orthorhombic MgZnO2 (space group Pna2_1, #33) by rSCAN => calculated band-gap energy 2.70 eV; vs lab value: Mg0.5Zn0.5O (alloy): band gap 4.5 eV (film, metastable solid solution)
tetragonal Sr3Zn (space group P4/mmm, #123), (001) biaxial strain, ε = +3% by HSE06 hybrid DFT => density of states N(E) averaged over approximately EF ± 0.2 eV 0.646 states/eV per atom, mean magnitude of the group velocity on the Fermi surface 5.240 10⁵ m/s
BiSbP2Te6 (space group Cm), -1.5% biaxial strain in the (100) plane by r2SCAN+D3(BJ) => cell volume per atom 30.3 Å^3/atom
cubic Ni7Ag (space group Fm-3m, #225) by EAM (force field) => cell volume per atom 11.8 Å^3/atom
orthorhombic ScFeC2 (space group Amm2, #38) by DFT (PBEsol) => unit cell dimension a 3.190 Å, lattice constant b 4.460 Å, length of lattice vector c 5.776 Å, mass density 5.045 g/cm³, mean NN distance 1.774 Å, minimum distance from Sc to its nearest neighbors 2.434 Å
trigonal Sn4TeS7 (space group P3m1, #156), (0001) biaxial strain, ε = +1.5% by r2SCAN+D3(BJ) => unit cell dimension a 7.541 Å, length of lattice vector c 6.063 Å, mass density 4.598 g/cm³, mean NN distance 2.615 Å, minimum distance from Te to its nearest neighbors 2.864 Å, longest Te–X distance (X = first-shell neighbor) 2.864 Å
triclinic C16H4F6P2Se2 (space group P-1, #2) by DD-RSH-CAM => calculated band-gap energy 2.91 eV
orthorhombic CsMg3CdSb3 (space group Pmm2, #25) by r2SCAN meta-GGA => bulk modulus B0 24 GPa
tetragonal Fe3CoNi12 (space group P4/mmm, #123) by SevenNet-0 (machine-learned potential) => cell volume per atom 11.0 Å^3/atom
orthorhombic GaAlPAs (space group Pmm2, #25) by evGW0@r2SCAN => calculated band-gap energy 1.95 eV
hexagonal NiSn8 (space group P-62m, #189) by r2SCAN+rVV10 => formation energy 0.07 eV atom⁻¹
tetragonal MgInAlTe4 (space group I-4, #82) by PET-OMAD-S (machine-learned potential) => lowest optical phonon frequency at Γ (imaginary shown as negative) 53.06 cm^-1